1. LiRhSe2 [P-3m1]: rVV10 (remark: doubtful: the k-mesh, or the interpolation on it, may be too coarse) real refractive index (589 nm) 3.610, optical extinction coefficient at a wavelength of 193 nm 1.577
2. Hf2In4Ga [No. 127], neutral Ga self-interstitial, 28-atom cell: r²SCAN (remark: doubtful) real refractive index (589 nm) 3.783
3. ordered In0.5Ga0.5Ag3 [No. 123]: r²SCAN (remark: doubtful) real refractive index (589 nm) 0.615, optical extinction coefficient at a wavelength of 193 nm 1.442
4. RuAl3 [No. 136]: HSE06 (remark: doubtful: two programs disagree under PBEsol) real refractive index (589 nm) 4.356, optical extinction coefficient at a wavelength of 589 nm 1.187
5. Mn3WO6 [No. 148], Ta-on-W substitution (site 1 of 2), 1 in 4: PBEsol (remark: not the ground state) real refractive index (589 nm) 2.026, real refractive index (193 nm) 2.069